DFT results

Task: estimate the GGA-PBE result for monoclinic FeV2NbO8 (iron vanadium niobium oxide) (#12) (remark: not the ground state).
Answer: average distance from the Fe site to its 6 nearest neighbors 2.040 Å